Computed values

Task: estimate the r²SCAN+rVV10 result for the reaction AlCl3 → AlCl2* + Cl* (dissociative adsorption) on unpassivated Cu(111) surface (0.88 nm² slab cell) (remark: the saddle covers only part of the step).
Answer: TS bond length of the Al–Cl bond that is cleaved 3.48 Å and lower-bound estimate of the transition structure's imaginary frequency 16 cm-1